First-principles data

| Crystal | System | Method | Shortest niobium–ligand oxygen bond distance [angstrom] | Longest Nb–O_lig bond length [angstrom] | Minimum Nb–O(H2O) bond distance [angstrom] | Largest Nb–Ow bond distance [angstrom] |
|---|---|---|---|---|---|---|
| aqueous [Nb(O2)3(H2O)2]⁻ | roughly dodecahedral, singlet, ligand bound by 6 O; ligand, in any protonation state: peroxide | B3LYP-D4/C-PCM with no outer waters | 1.983 | 2.006 | 2.247 | 2.371 |